{"formula": "ZnGaInO4", "case": "recoiling O atom, layered, Ga/Zn-ordered structure, axes b < a < c, bonded to 2 Ga and 2 Zn, 182-atom cell at 0 K, kicked about 3° off the line of one of its bonds, towards that neighbour, 3° from pointing at a bonded neighbour, 82° from the c axis, on a line that passes 0.1 Å from the Ga atom 1.9 Å ahead, one trajectory after a recoil of 35.7 eV", "xc": "HSE06 on r2SCAN geometries", "remark": "not checked against measurements; may be off, as a trajectory didn't conserve energy well", "maximum potential energy along the trajectory relative to the perfect crystal [eV]": 29.31}
{"formula": "SiC", "sg": "P6_3mc, #186", "case": "recoiling C atom, 4H polytype, on one of the polytype's inequivalent sites, bonded to 4 Si, 192-atom cell at 0 K, kicked about 3° off the line of one of its bonds, away from that neighbour, 68° from pointing at a bonded neighbour, 112° from the c axis, on a line that passes 1.6 Å from the Si atom 3.2 Å ahead, one trajectory after a recoil of 22.6 eV", "xc": "RPBE on r2SCAN geometries", "remark": "not checked against measurements", "maximum potential energy along the trajectory relative to the perfect crystal [eV]": 17.69}
{"formula": "GaN", "sg": "P63mc", "case": "recoiling N atom, wurtzite structure, bonded to 4 Ga, 192-atom cell at 0 K, kicked along [0.45 -1 0.55 0.56], 32° from pointing at a bonded neighbour, on a line that passes 1.0 Å from the Ga atom 1.6 Å ahead, one trajectory after a recoil of 15.7 eV", "xc": "r2SCAN molecular dynamics", "potential energy relative to the perfect crystal at 294.04 fs [eV]": 11.37, "potential energy relative to the perfect crystal at 439.57 fs [eV]": 10.14}
{"formula": "Sb2Te3", "case": "recoiling Sb atom, tetradymite structure, bonded to 6 Te, 140-atom cell at 0 K, at r2SCAN+rVV10's lattice, kicked about 3° off the line of one of its bonds, towards that neighbour, 3° from pointing at a bonded neighbour, 54° from the c axis, on a line that passes 0.1 Å from the Te atom 3.0 Å ahead, one trajectory after a recoil of 14.3 eV", "xc": "r2SCAN molecular dynamics", "potential energy relative to the perfect crystal at 7.56 fs [eV]": 0.38, "potential energy relative to the perfect crystal at 9.96 fs [eV]": 0.74, "potential energy relative to the perfect crystal at 17.44 fs [eV]": 3.26, "potential energy relative to the perfect crystal at 23.12 fs [eV]": 6.37, "potential energy relative to the perfect crystal at 34.91 fs [eV]": 5.61, "potential energy relative to the perfect crystal at 51.77 fs [eV]": 1.87}
{"formula": "GaSb", "sg": "F-43m, #216", "case": "recoiling Ga atom, bonded to 4 Sb, 144-atom cell at 0 K, kicked along [-1 1 0.2], 43° from pointing at a bonded neighbour, on a line that passes 0.6 Å from the Ga atom 4.3 Å ahead, one trajectory after a recoil of 7.57 eV", "xc": "HSE06 on r2SCAN geometries", "remark": "not checked against measurements", "maximum potential energy along the trajectory relative to the perfect crystal [eV]": 7.18}
{"formula": "BN", "sg": "F-43m, #216", "case": "recoiling B atom, bonded to 4 N, 184-atom cell at 0 K, kicked along [0.34 0.92 -1], 49° from pointing at a bonded neighbour, on a line that passes 0.6 Å from the B atom 2.5 Å ahead, one trajectory after a recoil of 74 eV", "xc": "r2SCAN molecular dynamics", "potential energy relative to the perfect crystal at 22.65 fs [eV]": 46.32, "potential energy relative to the perfect crystal at 34.66 fs [eV]": 53.49, "potential energy relative to the perfect crystal at 51.6 fs [eV]": 38.84, "potential energy relative to the perfect crystal at 75.95 fs [eV]": 43.78, "potential energy relative to the perfect crystal at 115.38 fs [eV]": 35.66, "potential energy relative to the perfect crystal at 171.25 fs [eV]": 29.48}
{"formula": "MoS2", "case": "recoiling S atom, 2H polytype, bonded to 3 Mo, 150-atom cell at 0 K, at r2SCAN+rVV10's lattice, kicked about 3° off the line of one of its bonds, towards that neighbour, 3° from pointing at a bonded neighbour, 47° from the c axis, on a line that passes 0.1 Å from the Mo atom 2.4 Å ahead, one trajectory after a recoil of 24.8 eV", "xc": "r2SCAN molecular dynamics", "potential energy relative to the perfect crystal at 3.71 fs [eV]": 2.22, "potential energy relative to the perfect crystal at 5.69 fs [eV]": 6.56, "potential energy relative to the perfect crystal at 7.98 fs [eV]": 14.77, "potential energy relative to the perfect crystal at 12.42 fs [eV]": 15.25, "potential energy relative to the perfect crystal at 18.01 fs [eV]": 3.32, "potential energy relative to the perfect crystal at 26.26 fs [eV]": 6.06}
{"formula": "GaP", "sg": "F-43m, #216", "case": "recoiling Ga atom, bonded to 4 P, 144-atom cell at 0 K, kicked along [1 1 0.17], 28° from pointing at a bonded neighbour, on a line that passes 0.5 Å from the Ga atom 3.8 Å ahead, one trajectory after a recoil of 35.7 eV", "xc": "RPBE on r2SCAN geometries", "remark": "not checked against measurements", "maximum potential energy along the trajectory relative to the perfect crystal [eV]": 25.39}
{"formula": "AlAs", "sg": "F-43m", "case": "recoiling Al atom, bonded to 4 As, 144-atom cell at 0 K, kicked along [-1 -0.72 0.65], 11° from pointing at a bonded neighbour, on a line that passes 0.5 Å from the As atom 2.4 Å ahead, one trajectory after a recoil of 22.6 eV", "xc": "RPBE on r2SCAN geometries", "remark": "not checked against measurements", "maximum potential energy along the trajectory relative to the perfect crystal [eV]": 16.72}
{"formula": "ordered In0.5Ga0.5As", "case": "recoiling As atom, CuAu-ordered zinc blende structure, bonded to 2 Ga and 2 In, 144-atom cell at 0 K, kicked about 3° off [111], 70° from pointing at a bonded neighbour, on a line that passes 2.2 Å from the As atom 3.3 Å ahead, one trajectory after a recoil of 9.95 eV", "xc": "HSE06 on r2SCAN geometries", "remark": "not checked against measurements", "maximum potential energy along the trajectory relative to the perfect crystal [eV]": 9.13}
{"formula": "AlF3", "case": "recoiling F atom, α-AlF3 structure, bonded to 2 Al, 176-atom cell at 0 K, kicked along [0.86 0.14 -1 0.32], 29° from pointing at a bonded neighbour, on a line that passes 0.9 Å from the Al atom 1.6 Å ahead, one trajectory after a recoil of 29.7 eV", "xc": "r2SCAN molecular dynamics", "potential energy relative to the perfect crystal at 3.24 fs [eV]": 3.93, "potential energy relative to the perfect crystal at 4.55 fs [eV]": 8.18, "potential energy relative to the perfect crystal at 5.93 fs [eV]": 11.18, "potential energy relative to the perfect crystal at 9.13 fs [eV]": 9.78, "potential energy relative to the perfect crystal at 14.03 fs [eV]": 11.66, "potential energy relative to the perfect crystal at 20.87 fs [eV]": 13.31}
{"formula": "Si2N2O", "case": "recoiling Si atom, sinoite structure, axes c < b < a, bonded to 3 N and 1 O, 200-atom cell at 0 K, kicked along [-0.25 0.69 1], 46° from pointing at a bonded neighbour, on a line that passes 0.5 Å from the O atom 3.3 Å ahead, one trajectory after a recoil of 46.9 eV", "xc": "r2SCAN molecular dynamics", "potential energy relative to the perfect crystal at 37.13 fs [eV]": 30.91, "potential energy relative to the perfect crystal at 54.69 fs [eV]": 33.54, "potential energy relative to the perfect crystal at 82.48 fs [eV]": 33.05, "potential energy relative to the perfect crystal at 122.83 fs [eV]": 30.76, "potential energy relative to the perfect crystal at 184.75 fs [eV]": 25.21, "potential energy relative to the perfect crystal at 275.48 fs [eV]": 21.56}
{"formula": "MgO", "sg": "Fm-3m, #225", "case": "recoiling O atom, bonded to 6 Mg, 184-atom cell at 0 K, kicked along [0.63 1 -0.58], 40° from pointing at a bonded neighbour, on a line that passes 0.9 Å from the Mg atom 3.5 Å ahead, one trajectory after a recoil of 81 eV", "xc": "r2SCAN", "remark": "not checked against measurements", "maximum potential energy along the trajectory relative to the perfect crystal [eV]": 53.05}